DFT results

r2SCAN+rVV10//rev-vdW-DF2 predicts that Al(CH3CH(CH2)CH3)2(Me-amd) adsorbed on Al-terminated NiAl(100) (Me-amd: N,N'-dimethylacetamidinate) (remark: the same calculation in rev-vdW-DF2 missed its lab check on binding energies; some starts fell apart, so it may be short-lived) has an adsorption free energy in the harmonic approximation at 200 °C and 10 Pa of -1.60 eV, an adsorption free energy in the harmonic approximation at 300 °C and 10 Pa of -1.23 eV and an adsorption free energy in the harmonic approximation at 400 °C and 10 Pa of -0.86 eV. rev-vdW-DF2 predicts that CHCOH on Rh(100) (remark: this method missed its lab check on binding energies) has an adsorption free energy in the harmonic approximation at 200 °C and 10 Pa of -2.62 eV, an adsorption free energy in the harmonic approximation at 300 °C and 10 Pa of -2.34 eV and an adsorption free energy in the harmonic approximation at 400 °C and 10 Pa of -2.06 eV. r2SCAN+rVV10//rev-vdW-DF2 gives Al(N(CH3)2)2(CH3) adsorbed on Al-terminated D023-ZrAl3(110) (remark: the same calculation in rev-vdW-DF2 missed its lab check on binding energies) an adsorption free energy in the harmonic approximation at 200 °C and 10 Pa of -1.37 eV, an adsorption free energy in the harmonic approximation at 300 °C and 10 Pa of -1.04 eV and an adsorption free energy in the harmonic approximation at 400 °C and 10 Pa of -0.72 eV. rev-vdW-DF2 gives Al(C2H5)2I adsorbed on η2-CuAl(001) terminated by Al and Cu (axes b < c < a) (remark: this method missed its lab check on binding energies) an adsorption free energy in the harmonic approximation at 200 °C and 10 Pa of -0.50 eV, an adsorption free energy in the harmonic approximation at 300 °C and 10 Pa of -0.22 eV and an adsorption free energy in the harmonic approximation at 400 °C and 10 Pa of 0.06 eV.